Q: What does HSE12s give for orthorhombic Co2Si3Ti3 (Cmcm)?
A: The density of states within about 0.4 eV of the Fermi level is 0.473 states/eV per atom.

Task: estimate the vdW-DF-cx result for the neutral point defect In_i in monoclinic InS4Zr2 (P2/m) (28-atom cell).
Answer: density of states within about 0.4 eV of the Fermi level 0.357 states/eV per atom